{"formula": "Rh5Cd", "sg": "P4/mmm", "case": "+2.4% uniaxial strain along [110], other dimensions held", "xc": "r²SCAN+rVV10", "theoretical bandgap [eV]": 0.00}
{"formula": "K₅AgO₂Po", "sg": "P4/mmm", "xc": "LDA", "formation energy from the elements [eV atom⁻¹]": -1.08}
{"formula": "CsBiS₂", "sg": "R3m", "xc": "PET-OMat-S+D3(BJ) (machine-learned potential)", "formation energy from the elements [eV atom⁻¹]": -0.89}
{"formula": "Cs2SeF2Cl4", "sg": "I4/mmm", "xc": "r²SCAN", "CBM effective mass [m₀]": 0.90}
{"formula": "SrPbF₆", "sg": "R3̄", "case": "[11̄00]–[112̄0] shear strain: +6.75%", "xc": "PBEsol", "remark": "doubtful: two programs disagree under PBEsol", "tangential stress [GPa]": 0.677}
{"formula": "rhombohedral graphite (C)", "sg": "R3̄m", "case": "at 1 GPa", "xc": "r²SCAN+rVV10", "ΔV/V0 [%]": -2.107}
{"formula": "SiTeH₂", "sg": "Cm", "xc": "optB88-vdW", "lowest zone-center optical phonon frequency (negative if imaginary) [cm-1]": 47.30}
{"formula": "Zr₃Ru₂NiGa₃", "sg": "P6̄2m", "xc": "r²SCAN", "average volume per atom [Å³ per atom]": 16.4}